DFT results

[LAK] Sb2Se2Te, two-dimensional crystal (remark: doubtful): ionization potential = 5.76 eV
[RPBE] GST124, two-dimensional crystal: ionization potential = 4.64 eV
[HSE06 hybrid DFT] platinum diselenide, two-dimensional crystal: ionization potential = 6.17 eV
[DFT (PBE)] BiSbSnTe4, two-dimensional crystal: ionization potential = 5.10 eV